When the Ru-Pt compound RuPt₂ (space group #139) is calculated with optB88-vdW, the density of states within about 0.2 eV of the Fermi level is 1.473 states/eV per atom and the mean Fermi velocity is 3.838 10⁵ m/s.

When the (100) surface of Hf2Ti2BiSb (space group I4mm) (5.9 Å film) is calculated with HISS, the density of states within about 0.2 eV of the Fermi level is 0.701 states/eV per atom.

When Ni₃Sb₂As₂(010) (space group #14) (d_slab = 9.5 Å) is calculated with r2SCAN+rVV10, the density of states within about 0.2 eV of the Fermi level is 0.540 states/eV per atom.

We ran DFT-r2SCAN on the (110) facet of Pd-Au-Sn compound PdAuSn (space group #107) (d_slab = 7.5 Å) and found that its density of states within about 0.2 eV of the Fermi level is 0.407 states/eV per atom.

When the (001) facet of titanium palladium nickel germanide TiPd₄Ni₃Ge₄ (space group #111) (d_slab = 6.4 Å) is calculated with DFT-r2SCAN, the density of states within about 0.2 eV of the Fermi level is 0.692 states/eV per atom, the spin polarisation near the Fermi level is 6.70 % and the largest spin moment on one atom is 0.241 μB.

We ran DFT (LDA) on AuCuZn2 (space group Pmmn) and found that its density of states within about 0.2 eV of the Fermi level is 0.279 states/eV per atom.

We ran optPBE-vdW on the (010) facet of lanthanum bismuth telluride La₃Bi₂Te (space group #71) (d_slab = 9.8 Å) (remark: doubtful) and found that its density of states within about 0.2 eV of the Fermi level is 0.421 states/eV per atom.

We ran DFT-HSE06 on Mg5Zr4 (space group I4/mmm) and found that its density of states within about 0.2 eV of the Fermi level is 0.460 states/eV per atom.

When the yttrium iron iridium silicide YFeIrSi₂ (space group #119) is calculated with DFT-HSE06, the density of states within about 0.2 eV of the Fermi level is 0.294 states/eV per atom.

When the (110) facet of Fe-Co-Al compound FeCo₄Al₅ (space group #123) (d_slab = 8.0 Å) is calculated with DFT (LDA), the density of states within about 0.2 eV of the Fermi level is 0.808 states/eV per atom, the spin polarisation near the Fermi level is -31.76 % and the largest spin moment on one atom is 1.855 μB.

We ran DFT-HSE06 on the (100) facet of strontium palladium silicide SrPd₂Si₂ (space group #139) (d_slab = 8.5 Å) and found that its density of states within about 0.2 eV of the Fermi level is 0.472 states/eV per atom.

When the (0001) facet of Ag-Cu compound Ag₈Cu (space group #148) (d_slab = 20.8 Å) is calculated with DFT (LDA), the density of states within about 0.2 eV of the Fermi level is 0.284 states/eV per atom.

We ran DFT-HSE06 on the (110) facet of Nb-Ru-Al compound Nb₃Ru₄Al (space group #123) (d_slab = 10.8 Å) and found that its density of states within about 0.2 eV of the Fermi level is 0.377 states/eV per atom.

When the (100) facet of Y-Pd compound Y₃Pd₂ (space group #127) (d_slab = 15.4 Å) is calculated with DFT-r2SCAN, the density of states within about 0.2 eV of the Fermi level is 0.941 states/eV per atom.

We ran DFT-PBEsol on the Ag-Cu-Sn compound Ag₂CuSn (space group #59) and found that its density of states within about 0.2 eV of the Fermi level is 0.282 states/eV per atom.

When the (110) facet of Y-Ru-Zn compound Y₃Ru₂Zn (space group #123) (d_slab = 7.2 Å) is calculated with DFT-r2SCAN, the density of states within about 0.2 eV of the Fermi level is 0.932 states/eV per atom.